With HSE06, we obtain for the Si dangling bond with one O and two C back-bonds close to the interface between a SiO$_2$ overlayer and 3C-SiC(001) (0.8 Å into the 3C-SiC from interface 1, total charge +1, reaction: Si-H + H on an anion → bare Si + H2) (remark: one path at one site in one model; a higher saddle may be missing; this method missed its lab check) a forward barrier of 1.29 eV and a reverse barrier of 1.05 eV.